Simulation summary

compound, space group, system, method, remark, highest zone-center phonon [cm-1], measured
cubic Li2CaSi, F-43m, -, PBEsol, without LO-TO splitting, 326, -
CrC, Fm-3m, "+1.6% biaxial strain in the (110) plane, other dimensions held", PET-OMat-S (machine-learned potential), without LO-TO splitting, 383, -
Ca2SnGeSe4, P2/m, -, B3LYP, without LO-TO splitting, 209, -
orthorhombic TiV3, Cmcm, -, PET-OMat-S (machine-learned potential), without LO-TO splitting, 245, -
tetragonal CsK2AsO4, I-42m, -, PBEsol, without LO-TO splitting, 763, -
tetragonal LiBaOH, P4/nmm, -, r2SCAN, without LO-TO splitting, 925, -
monoclinic AgBi3O6, P2/m, -, HSE06, without LO-TO splitting, 594, -
tetragonal Na2MgSiTe4, I-42m, in the unit cell of Na2MgSiSe4, r2SCAN, without LO-TO splitting, 380, -
tetragonal NaLiS, P4/nmm, -, PBEsol, without LO-TO splitting, 445, -
In3Al4P4As3, R3m, at 1 GPa, r2SCAN, without LO-TO splitting, 460, -
cubic RuCu7, Fm-3m, -, PBEsol, without LO-TO splitting, 284, -
B3 magnesium telluride, -, +1.6% [001] uniaxial strain, r2SCAN, without LO-TO splitting, 240, "unstrained MgTe (phase not stated): zone-centre TO phonon = 235 cm⁻¹ (300 K, Raman spectroscopy)"
tetragonal CoCu5, P4/mmm, -, PBEsol, without LO-TO splitting, 269, -
orthorhombic CaPtPb2O6, Cmmm, -, HSE06, without LO-TO splitting, 654, -
hexagonal WHf3S8, P-6m2, -, r²SCAN+rVV10, without LO-TO splitting, 410, -
Sc2O2S, P-3m1, -4.5% uniaxial strain along [0001], r2SCAN, without LO-TO splitting, 540, -